Computed values

- BaSrHfTiO$_{6}$ (#8), +1% [001] uniaxial strain: GGA-PBE uniaxial stress (tension positive) 2.345 GPa
- Cu$_{3}$S$_{2}$Se (#187), +1.2% [0001] uniaxial strain: GGA-PBEsol (remark: doubtful) uniaxial stress (tension positive) 1.723 GPa
- AgInSn2 (P-6m2), -3% uniaxial strain along [11-20]: TPSS uniaxial stress (tension positive) -0.098 GPa
- VNb$_{2}$TaO$_{8}$ (#10), +1% [100] uniaxial strain: GGA-PBE uniaxial stress (tension positive) 1.415 GPa
- AgFeO2 (Cmcm), +3% uniaxial strain along [100]: GGA-PBE (remark: doubtful) uniaxial stress (tension positive) 3.961 GPa
- LiLaBi$_{2}$ (#129), -1.5% [110] uniaxial strain: GGA-PBEsol uniaxial stress (tension positive) -0.973 GPa
- Cu, +2.4% [111] uniaxial strain: GGA-PBEsol (remark: doubtful) uniaxial stress (tension positive) 5.469 GPa
- Ge$_{3}$Si$_{3}$N$_{8}$ (#6), uniaxially strained by +2% along [001], zero transverse strain: GGA-PBE uniaxial stress (tension positive) 6.589 GPa
- ZrGe2N4 (R3m), +3% uniaxial strain along [0001], other dimensions held: GGA-PBEsol uniaxial stress (tension positive) 6.295 GPa
- TaIr3O8 (Cmmm), -2.25% uniaxial strain along [001], other dimensions held: GGA-PBE uniaxial stress (tension positive) -10.98 GPa
- CdNi$_{3}$O$_{4}$ (#221), +0.5% [111] uniaxial strain: GGA-PBEsol uniaxial stress (tension positive) 0.453 GPa
- Cu$_{2}$ZrP$_{2}$ (#164), -2.4% [0001] uniaxial strain: GGA-PBEsol (remark: doubtful) uniaxial stress (tension positive) -4.895 GPa
- PtSi$_{4}$ (#125), uniaxially strained by -4.5% along [100], zero transverse strain: GGA-PBE uniaxial stress (tension positive) -9.501 GPa
- CuAl$_{5}$ (#164), -4.5% [0001] uniaxial strain: r²SCAN uniaxial stress (tension positive) -3.094 GPa
- TiMoSeTe$_{3}$ (#156), uniaxially strained by -4.5% along [11$\bar{2}$0], zero transverse strain: rev-vdW-DF2 uniaxial stress (tension positive) -3.755 GPa
- HfZrN$_{2}$F$_{2}$ (#115), uniaxially strained by +3% along [110], zero transverse strain: GGA-PBE uniaxial stress (tension positive) 12.28 GPa
- CrCuSeTe (#156), -1.6% [0001] uniaxial strain: GGA-PBEsol (remark: doubtful) uniaxial stress (tension positive) -1.039 GPa
- Ag, +3.6% [110] uniaxial strain: DFT-LDA uniaxial stress (tension positive) 3.327 GPa
- TiSn2S3Se3 (P3m1), -1.6% uniaxial strain along [1-100]: PBE+D3(BJ) uniaxial stress (tension positive) -1.693 GPa
- CuS (#131), -1.6% [100] uniaxial strain: GGA-PBEsol (remark: doubtful) uniaxial stress (tension positive) -1.745 GPa
- AlB2-type ErSi$_{2}$, uniaxially strained by +2% along [0001], zero transverse strain: GGA-PBEsol uniaxial stress (tension positive) 1.879 GPa
- MgAg2In (Fm-3m), -3% uniaxial strain along [111]: GGA-PBEsol uniaxial stress (tension positive) -5.053 GPa
- Ba$_{4}$Ti$_{2}$PtO$_{10}$ (#64), +3% [010] uniaxial strain: GGA-PBEsol uniaxial stress (tension positive) 3.161 GPa
- LiCu$_{2}$P$_{2}$ (#139), -1.2% [001] uniaxial strain: GGA-PBE (remark: doubtful) uniaxial stress (tension positive) -1.841 GPa
- CuGaBr$_{4}$ (#12), +1% [010] uniaxial strain: PBE+D3(BJ) (remark: doubtful) uniaxial stress (tension positive) 0.429 GPa
- KAuO2 (Cmcm), +2% uniaxial strain along [001], other dimensions held: GGA-PBE uniaxial stress (tension positive) 3.336 GPa
- W$_{2}$SeTe$_{3}$ (#156), -4.5% [1$\bar{1}$00] uniaxial strain: rev-vdW-DF2 uniaxial stress (tension positive) -7.199 GPa
- AlCu (#166), uniaxially strained by +2.4% along [0001], zero transverse strain: rVV10 (remark: doubtful) uniaxial stress (tension positive) 5.536 GPa
- CaYb (#59), uniaxially strained by -2.25% along [100], zero transverse strain: GGA-PBEsol uniaxial stress (tension positive) -0.845 GPa
- CoAl3 (Pm-3m), +1.5% uniaxial strain along [111]: GGA-PBEsol (remark: doubtful) uniaxial stress (tension positive) 2.338 GPa
- CsSnI$_{2}$Br perovskite (#123), +1% [100] uniaxial strain: GGA-PBEsol uniaxial stress (tension positive) 0.431 GPa
- Ga$_{2}$AlInSb$_{4}$ (#25), uniaxially strained by +4.5% along [010], zero transverse strain: GGA-PBE uniaxial stress (tension positive) 3.275 GPa